Computed values

| Formula | Symmetry | Theory | Electron effective mass [m_0] |
|---|---|---|---|
| Sn$_{2}$SbTaO$_{6}$ | #38 | rev-vdW-DF2 | 0.42 |